{"formula": "Sr2FeNbO6", "sg": "P2_1/c", "case": "neutral niobium on the iron site, pure-element reservoirs, 40-atom supercell", "xc": "r²SCAN+rVV10", "remark": "not the ground state", "formation energy E_f [eV]": -3.34}
{"formula": "Ca3TlN", "sg": "Pm-3m", "case": "neutral Ca vacancy, 40-atom cell, from the pure elements", "xc": "r²SCAN", "formation energy E_f [eV]": 2.90}